CH/Ir(100), periodic surface cell of 1.19 square nanometres by RPBE//rev-vdW-DF2 (remark: the surface itself rearranges; a forced packing, past saturation) → mean formation energy per adsorbate at 14.3 per nm², against CH4(g) and H2(g) 1.75 eV
adlayer of acac on Pt(111), 1.29 nm² cell, acac: acetylacetonate by optB88-vdW//rev-vdW-DF2 (remark: not checked against measurements) → mean formation energy per adsorbate at 0.8 per nm², referenced to CH4(g), H2O(g) and H2(g) 4.73 eV, mean formation energy per adsorbate at 1.6 per nm², referenced to CH4(g), H2O(g) and H2(g) 4.70 eV, mean formation energy per adsorbate at 2.3 per nm², referenced to CH4(g), H2O(g) and H2(g) 4.69 eV, mean formation energy per adsorbate at 3.1 per nm², referenced to CH4(g), H2O(g) and H2(g) 4.90 eV, mean formation energy per adsorbate at 4.7 per nm², referenced to CH4(g), H2O(g) and H2(g) 5.29 eV
CH3CH(CH2)CH3-covered Al/Cu-terminated η2-CuAl(001) surface (axes b < c < a), periodic surface cell of 1.23 square nanometres by RPBE//rev-vdW-DF2 (remark: not checked against measurements; the surface itself rearranges; a forced packing, past saturation) → mean formation energy per adsorbate at 6.5 per nm², against CH4(g) and H2(g) 4.84 eV
Ni2Al3(10-11) (Al termination) with an adlayer of N,N'-dimethylacetamidinate, 1.93 nm² cell, Me-amd: N,N'-dimethylacetamidinate by rev-vdW-DF2 (remark: not checked against measurements) → mean formation energy per adsorbate at 0.5 per nm², referenced to CH4(g), NH3(g) and H2(g) 1.83 eV, mean formation energy per adsorbate at 1.0 per nm², referenced to CH4(g), NH3(g) and H2(g) 1.85 eV, mean formation energy per adsorbate at 1.6 per nm², referenced to CH4(g), NH3(g) and H2(g) 1.87 eV, mean formation energy per adsorbate at 2.1 per nm², referenced to CH4(g), NH3(g) and H2(g) 1.88 eV, mean formation energy per adsorbate at 2.6 per nm², referenced to CH4(g), NH3(g) and H2(g) 1.98 eV, mean formation energy per adsorbate at 3.1 per nm², referenced to CH4(g), NH3(g) and H2(g) 2.08 eV
adlayer of dmap on Al-terminated NiAl(100), 1.0 nm² cell, dmap: 1-dimethylamino-2-propoxide by rev-vdW-DF2 (remark: not checked against measurements) → mean formation energy per adsorbate at 1.0 per nm², referenced to CH4(g), H2O(g), NH3(g) and H2(g) 1.82 eV, mean formation energy per adsorbate at 2.0 per nm², referenced to CH4(g), H2O(g), NH3(g) and H2(g) 2.01 eV, mean formation energy per adsorbate at 3.0 per nm², referenced to CH4(g), H2O(g), NH3(g) and H2(g) 2.40 eV, mean formation energy per adsorbate at 4.0 per nm², referenced to CH4(g), H2O(g), NH3(g) and H2(g) 2.59 eV
SiF/Ti5Si3(0001), Si/Ti-terminated surface, periodic surface cell of 1.44 square nanometres by rev-vdW-DF2 (remark: not checked against measurements; a forced packing, past saturation; the program warned about an electronic state) → mean formation energy per adsorbate at 15.3 per nm², referenced to HF(g), SiH4(g) and H2(g) -1.14 eV
OH/RuAl(110), Al/Ru-terminated surface, periodic surface cell of 1.01 square nanometres by RPBE//rev-vdW-DF2 (remark: not checked against measurements) → mean formation energy per adsorbate at 1.0 per nm², against H2O(g) and H2(g) -0.28 eV, mean formation energy per adsorbate at 3.9 per nm², against H2O(g) and H2(g) -0.29 eV, mean formation energy per adsorbate at 5.9 per nm², against H2O(g) and H2(g) -0.27 eV, mean formation energy per adsorbate at 7.9 per nm², against H2O(g) and H2(g) -0.20 eV, mean formation energy per adsorbate at 9.9 per nm², against H2O(g) and H2(g) -0.17 eV
Rh(100) surface with a layer of adsorbed MeCp ligands, periodic surface cell of 1.16 square nanometres by r2SCAN+rVV10//rev-vdW-DF2 (remark: not checked against measurements; a forced packing, past saturation) → mean formation energy per adsorbate at 4.3 per nm², against CH4(g) and H2(g) 5.73 eV
adlayer of C2H5 on aluminum-terminated ZrAl3(110) with the D0₂₃ structure, periodic surface cell of 1.47 square nanometres by optB88-vdW//rev-vdW-DF2 (remark: not checked against measurements) → mean formation energy per adsorbate at 0.7 per nm², against CH4(g) and H2(g) 0.89 eV, mean formation energy per adsorbate at 2.0 per nm², against CH4(g) and H2(g) 0.85 eV, mean formation energy per adsorbate at 4.1 per nm², against CH4(g) and H2(g) 0.89 eV, mean formation energy per adsorbate at 4.8 per nm², against CH4(g) and H2(g) 0.91 eV, mean formation energy per adsorbate at 5.4 per nm², against CH4(g) and H2(g) 0.98 eV, mean formation energy per adsorbate at 6.1 per nm², against CH4(g) and H2(g) 1.06 eV
adlayer of HfCp on Si-terminated HfSi(210) (axes b < c < a), periodic surface cell of 2.14 square nanometres by optB88-vdW//rev-vdW-DF2 (remark: not checked against measurements; at best metastable in rev-vdW-DF2; a forced packing, past saturation) → E_f per adsorbate at 5.6 nm⁻² (average, referenced to Hf(s), CH4(g) and H2(g)) 5.34 eV